Simulation summary

At the r2SCAN level, CaZnUO5 (space group C2/m, No. 12) shows a density of 5.97 g/cm³, an energy above competing phases of 109 meV/atom and a cohesive energy of 5.81 eV/atom.

According to r2SCAN, Sr2Sc2Te5 (space group Pnma, No. 62) has a volume of 32.5 Å³ per atom.